With MS-PBEl, we obtain for RuCo<sub>2</sub>CuAl<sub>4</sub> (#139) (+1.5% equibiaxial strain in (001), other strain components zero) a DOS within ~0.2 eV of E<sub>F</sub> of 0.342 states/eV per atom.
Calculations on MgHg4SeTe4 (Imm2) with DFT-LDA (remark: doubtful: it includes the strain energy of another functional's geometry) yield an enthalpy of formation of -0.3 eV/atom.
With r²SCAN, we obtain for Hf<sub>6</sub>NiGa<sub>2</sub> (#189) an enthalpy of formation of -0.4 eV/atom.
With SCAN, we obtain for SbInPAs (R3m) a DOS within ~0.2 eV of E<sub>F</sub> of 0.146 states/eV per atom.
With r²SCAN, we obtain for Co3CuSe4S4 (C2/m) a DOS within ~0.4 eV of E<sub>F</sub> of 0.479 states/eV per atom.
With vdW-DF-cx, we obtain for CaPbTe<sub>2</sub> (#123) (constrained to the CaSnTe<sub>2</sub> lattice) an average electron effective mass of 0.13 m₀.
With HSE06+D3(BJ), we obtain for Nb<sub>2</sub>Re<sub>2</sub>S<sub>7</sub>Te (#6) an enthalpy of formation of -1.0 eV/atom.
With SCAN, we obtain for Sr3SnGe5P6 (Cm) a computed band gap E<sub>g</sub> of 0.2 eV.